Calculations on the Co-Au-Al compound CoAu3Al6 (P3m1, no. 156) with PBEsol yield a cell volume per atom of 16 Å³ per atom.

With mBJ, we obtain for Na on the Si site in stishovite (SiO2) (Na doping level: 12.5%) a total spin moment per cell of 3 Bohr magnetons and a maximum local spin moment of 0.476 Bohr magnetons.

Calculations on Lu on the Ti site in B2 TiCo (on 1 of 16 sublattice sites) with r2SCAN yield an electronic density of states near the Fermi level (within about 0.4 eV) of 0.595 states/eV per atom, a spin polarization near E_F of 60.45 % and a maximum local spin moment of 1.414 Bohr magnetons.

With HSE06, we obtain for the V-W-Ru compound V5WRu4 (P4/mmm, no. 123) a calculated band-gap energy of 0.0 eV.

Calculations on CaSn2Te3 (P-3m1) with OFR2 yield a CBM effective mass of 0.18 mₑ.

Calculations on a (010)-oriented surface of Co-Ni-Zn compound CoNi5Zn6 (Cmmm, no. 65) (film thickness 11.6 Å) with SOGGA yield an electronic density of states near the Fermi level (within about 0.2 eV) of 0.511 states/eV per atom.

With RS-DDH, we obtain for O on the N site (1-fold site) in lithium nitride (LiN3) (R-3m, no. 166) (on 1 of 24 sublattice sites) (remark: doubtful: the cell's symmetry or starting geometry may have kept it from a lower structure) a calculated largest gap near E_F of 3.622 eV, a calculated energy gap between occupied and unoccupied states of 0.000 eV and a maximum local spin moment of 0.370 Bohr magnetons.

Calculations on PdNi3B2 (Fmm2) with r2SCAN yield an electronic density of states near the Fermi level (within about 0.4 eV) of 0.566 states/eV per atom.

Calculations on Re substituting for Mn in MnAu5Al (P4/mmm) (1 in 4) with BEEF-vdW (remark: doubtful) yield a total spin moment per cell of 2.405 Bohr magnetons.

With PET-OMat-S (machine-learned potential), we obtain for Pd on the Pb site in rock-salt PbSe (Fm-3m, no. 225) (on 1 of 16 sublattice sites) a substitution energy of 1.9 eV.

Calculations on BeZn2Te2Se (Cm) with HSE06 yield a density of 5.281 g/cc, an average nearest-neighbor distance ⟨d_NN⟩ of 2.465 Å, an a-axis lattice constant of 21.49 Å, a unit-cell parameter b of 4.123 Å, a lattice parameter c of 7.129 Å and a lattice parameter β (conventional cell) of 109.3 degrees.

With HSE06, we obtain for a (110)-oriented surface of La-Ag-Cu compound La8AgCu2 (C2/m, no. 12) (film thickness 14.8 Å) an electronic density of states near the Fermi level (within about 0.2 eV) of 0.899 states/eV per atom.

With r2SCAN, we obtain for a (001)-oriented surface of magnesium palladium arsenide (MgPd2As) (Pnma, no. 62) (film thickness 5.6 Å) a vacuum work function of 4.5 eV.

In the lab, ZnTa2O6 (Pbcn) shows a band gap of 4.36 eV. With HSE06, we obtain for zinc tantalum oxide (ZnTa2O6) (Imm2, no. 44) a calculated largest gap near E_F of 4.465 eV and a calculated energy gap between occupied and unoccupied states of 4.465 eV.

With r2SCAN, we obtain for In4As3Sb (P-4m2) an a-axis lattice constant of 4.405 Å and a lattice parameter c of 12.43 Å.

Calculations on a neutral Sb monovacancy (site 1 of 4) in CdIn4Sb4Se (Cm, no. 8) (30-atom simulation cell) with r2SCAN yield a calculated energy gap between occupied and unoccupied states of 0.000 eV.

Calculations on the Fe-Co-Ni compound FeCo3Ni8 (P-31m, no. 162) with HSE06 (remark: doubtful: it includes the strain energy of another functional's geometry) yield an E_f of -0.1 eV per atom.

Calculations on a (001)-oriented surface of zirconium sulfide (ZrS2) (Fd-3m, no. 227) (film thickness 5.1 Å) with LDA yield a calculated smallest direct gap of 1.352 eV.

Calculations on a neutral Zn vacancy (site 2 of 5) in Mg3Zn5S5Se3 (P3m1) (48-atom cell) with HSE06 yield a calculated largest gap near E_F of 2.541 eV and a calculated energy gap between occupied and unoccupied states of 0.000 eV.

Calculations on Nb on the Zr site (next to 3 Ir and 4 P) in zirconium iridium phosphide (Zr2IrP) (P-1, no. 2) (on 1 of 16 sublattice sites) with PET-OMat-S (machine-learned potential) yield a substitution energy of 1.1 eV.

With r2SCAN, we obtain for a Pb4SnSeTe4(11-20) slab (R-3m, no. 166) (film thickness 4.5 Å) an E_vac − E_CBM of 3.4 eV.

With PBEsol, we obtain for a ZrTiGeSi3(100) slab (C2, no. 5) (film thickness 6.5 Å) a calculated band-gap energy of 0.0 eV.

With PBEsol, we obtain for Cu3AgZn2Sn2S8 (P1, no. 1) a bulk modulus of 73 GPa.

With rMS-RPBEl, we obtain for Nb substituting for Ti in TiFe3C (Pm-3m) (1 in 8) (remark: doubtful: it includes the strain energy of another functional's geometry) a substitution energy of 0.8 eV.